Calculated properties

Fe2CuCo2NiCd2 (P-4m2) by rev-vdW-DF2 → N(E) within ~0.4 eV of EF 0.744 states/eV per atom, spin polarization near the Fermi level -51.18 %, largest local spin magnetic moment μ_spin 2.690 Bohr magnetons
Ti4Mn3Rh (P4/mmm) by DFT (PBEsol) → N(E) within ~0.4 eV of EF 0.859 states/eV per atom
GdTi2Ir2 (I4/mmm) by DFT (r2SCAN) → N(E) within ~0.4 eV of EF 0.784 states/eV per atom, spin polarization near the Fermi level 2.41 %, largest local spin magnetic moment μ_spin 7.316 Bohr magnetons
AgIn2 (P63/mmc) by optB88-vdW → N(E) within ~0.4 eV of EF 0.374 states/eV per atom
NiAs-type IrSn (P63/mmc) by DFT (r2SCAN) → N(E) within ~0.4 eV of EF 0.398 states/eV per atom